DFT results

substrate-free HfO2 film 6 cation layers thick, cut parallel to the (110) plane of the tetragonal P42/nmc crystal, indexed on a 3.6 × 3.6 × 5.2 Å cell, with 1 × (O added as a peroxide) on each face per 26 Å² cell
functional: r²SCAN+rVV10
remark: not checked against measurements; it may have no barrier to the lower form; only metastable; the k-mesh can miss a band edge
EA (bulk band edge, mean of both faces): 2.83 eV

freestanding (010)-oriented Hf0.5Zr0.5O2 thin film 6 cation layers thick, cut from the ferroelectric orthorhombic Pca2_1 phase, polar axis c, Hf and Zr in alternate planes, 1×2 cell, bare
functional: one-shot HSE06 on r²SCAN+rVV10 orbitals and geometries
remark: not checked against measurements; it may have no barrier to the lower form; only metastable; the k-mesh can miss a band edge
EA (bulk band edge, mean of both faces): 2.68 eV

free-standing (0001)-cut membrane of corundum-structured Al2O3 (R-3c) comprising 8 cationic layers, indexed on a 4.8 × 4.8 × 13.0 Å cell, with 2 HF taken up on each face per 20 Å² cell
functional: r²SCAN+rVV10
remark: not checked against measurements; sensitive to the arrangement of H; the k-mesh can miss a band edge
electron affinity (E_vac − bulk EC), higher-E_vac face: 0.16 eV
bulk-based EA of the surface with the lower E_vac: -1.33 eV

free-standing α-PbO2-type (Pbcn) SnO2(100) slab with 10 cation layers, indexed on a 4.7 × 5.7 × 5.2 Å cell, bare
functional: one-shot HSE06 on r²SCAN+rVV10 orbitals and geometries
remark: not checked against measurements; a one-shot gap may be too wide; the k-mesh can miss a band edge
electron affinity averaged over both surfaces: 6.49 eV
theoretical energy gap (counting any surface states): 2.64 eV

(11-20) slab in vacuum with 8 cation layers cleaved from bulk wurtzite AlN (space group P6_3mc), bare
functional: r²SCAN+rVV10
remark: not checked against measurements; the k-mesh can miss a band edge
EA (bulk band edge, mean of both faces): 1.33 eV

freestanding (011)-oriented ZrO2 thin film 8 cation layers thick, cut from the ferroelectric orthorhombic Pca2_1 phase, polar axis c, with 1 H2O taken up on each face and 1 × (H⁺ taken off on the positive face and H⁺ added on the negative face) per 38 Å² cell
functional: r²SCAN+rVV10
remark: not checked against measurements; sensitive to the arrangement of H; the k-mesh can miss a band edge
electron affinity E_vac − EC (bulk EC, surface with positive bound polarization charge): 2.87 eV
electron affinity χ of the negatively poled surface, referenced to the bulk conduction band minimum: 2.75 eV

self-standing TiO2(100) film of 10 cationic layers derived from the bulk brookite structure, indexed on a 9.2 × 5.4 × 5.1 Å cell, bare
functional: r²SCAN+rVV10
remark: not checked against measurements; the k-mesh can miss a band edge
EA (bulk band edge, mean of both faces): 5.27 eV

a free-standing (100) film of 6 cation layers cut from β (C2/m) Ga2O3, indexed on a 12.2 × 3.0 × 5.8 Å cell, at +2% biaxial strain, bare
functional: one-shot HSE06 on r²SCAN+rVV10 orbitals and geometries
remark: not checked against measurements; the k-mesh can miss a band edge
EA (bulk band edge, mean of both faces): 4.12 eV

free-standing fluorite (Fm-3m) CeO2(110) slab with 8 cation layers, with 1 × (O replaced by 2 Cl) on each face per 42 Å² cell
functional: one-shot HSE06 on r²SCAN+rVV10 orbitals and geometries
remark: not checked against measurements; one-shot gaps come out too wide in this compound; the k-mesh can miss a band edge
electron affinity averaged over both surfaces: 4.72 eV
theoretical energy gap (counting any surface states): 4.02 eV